Computed values

pristine W(110) against a methylated amorphous SiO<sub>2</sub> model of SiOCH bearing 2.8 Si-CH<sub>3</sub> and 1.4 OH groups per nm², initial uptake of tetrakis(dimethylamido)hafnium after the inhibitor bis(dimethylamino)dimethylsilane (100 Pa; a layer with a one-molecule gap in each cell wherever it stays, which leaves SiOCH with none), precursor partial pressure 10 Pa / transition-state theory on optB88-vdW//r2SCAN+rVV10 (no better than guessing on published processes) (remark: r2SCAN+rVV10 missed its lab check on sticking probabilities; first steps on ideal surfaces, not a film's selectivity; one patch of a glass that a learned potential made; the slab may have a lower form; this approach missed its lab check on selectivity; uptake on SiOCH may be too high; uptake on W(110) may be too high) / log10 of the ratio of the uptake rate on W(110) to that on SiOCH at 150 °C: 0.0 / log10 of the ratio of the uptake rate on W(110) to that on SiOCH at 250 °C: 0.0 / log10 of the ratio of the uptake rate on W(110) to that on SiOCH at 350 °C: 0.0